First-principles data

* Ni6In intermetallic (space group R-3, rhombohedral): PBEsol formation energy 0.1 eV atom⁻¹